Calculated properties

1. tetragonal ordered Mg0.5Hg0.5Te (P-4m2): Hartree-Fock+SOC ΔH_mix relative to HgTe (F-43m) and MgTe (F-43m) 2.622 meV atom⁻¹